Calculated properties

AlFrPo₂ (C2/c), (100)-oriented surface, 11.2 Å thick film; r²SCAN; VBM depth below vacuum 4.33 eV